Simulation summary

| formula | space group | system | functional | result | experimental value |
|---|---|---|---|---|---|
| tetragonal ZrS₂ (zirconium disulfide) | No. 137 | - | PBE+D3(BJ) | density 4.272 g/cm³; mean distance to the nearest neighbour 2.539 Å; lattice constant a 4.374 Å; lattice constant c 6.311 Å; shortest distance from Zr to another atom 2.539 Å | ZrS2 (P-3m1): density = 3.82 g/cm³ (pycnometry) |
| orthorhombic gold aluminum fluoride (AuAlF₄) | No. 65 | - | PBEsol | density 5.846 g/cm³; mean distance to the nearest neighbour 1.907 Å; lattice constant a 7.484 Å; lattice constant b 8.141 Å; lattice constant c 2.797 Å; mean distance from the Au site to its 8 nearest neighbours 2.620 Å | - |
| InAl3N4 | Pm | - | PBEsol | density 4.501 g/cm³; mean distance to the nearest neighbour 1.914 Å; lattice constant a 5.194 Å; lattice constant b 3.200 Å; lattice constant c 5.590 Å; β of the conventional cell 90.33 ° | - |
| tetragonal manganese cadmium sulfide (MnCd₂S₃) | No. 119 | - | PBEsol | density 4.542 g/cm³; mean distance to the nearest neighbour 2.434 Å; lattice constant a 4.015 Å; lattice constant c 17.06 Å; mean distance from the Cd site to its 4 nearest neighbours 2.515 Å | - |
| Ca2ZrPbO6 | P4/mmm | - | PBE | density 5.374 g/cm³; mean distance to the nearest neighbour 2.248 Å; lattice constant a 5.908 Å; lattice constant c 4.202 Å; mean distance from the Ca site to its 12 nearest neighbours 2.960 Å | - |
| cubic intermetallic La₃Tl | No. 221 | (001) biaxial strain, ε = -1.2% | r2SCAN | density 8.004 g/cm³; mean distance to the nearest neighbour 3.541 Å; shortest distance from Tl to its first shell of neighbours 3.541 Å; longest distance from Tl to its first shell of neighbours 3.587 Å; strain normal to the (001) plane 1.352 % | - |
| monoclinic calcium lanthanum tin oxide (CaLa₂SnO₆) | No. 14 | - | PBEsol | density 6.247 g/cm³; mean distance to the nearest neighbour 2.156 Å; lattice constant a 5.730 Å; lattice constant b 5.968 Å; lattice constant c 10.06 Å; β of the conventional cell 124.6 ° | - |
| trigonal SiO₂ (silica) | No. 152 | - | LDA | density 2.699 g/cm³; mean distance to the nearest neighbour 1.613 Å; lattice constant a 4.878 Å; lattice constant c 5.381 Å; mean distance from the Si site to its 4 nearest neighbours 1.615 Å | density = 2.65 g/cm³ (β-quartz (low-temperature form, trigonal), 293 K), a = 4.913, c = 5.405 Å (α-quartz) |